{"compound": "ScSeF", "space_group": "P6_3mc, hexagonal", "method": "r2SCAN", "elastic stiffness coefficient c13 [GPa]": 55.53, "elastic stiffness coefficient c33 [GPa]": 140.9, "elastic stiffness coefficient c44 [GPa]": 35.86, "Poisson's ratio from the Hill-averaged bulk and shear moduli": 0.302, "polycrystalline longitudinal sound velocity [km/s]": 5.533, "transverse acoustic velocity vT in polycrystalline form [km/s]": 2.947}
{"compound": "Cd2SnSSe2", "space_group": "P-3m1, trigonal", "method": "WC", "R at 589 nm [%]": 36.23, "refractive index at 589 nm": 2.975, "extinction coefficient at 589 nm": 1.691, "refractive index at 193 nm": 1.137, "extinction coefficient at 193 nm": 1.497}